Calculated properties

1. gas-phase dissociation MoCl3(NMe2) → MoCl2(NMe2) + Cl: CCSD(T)//ωB97X-D3(BJ) (remark: not checked against measurements) D_0 3.39 eV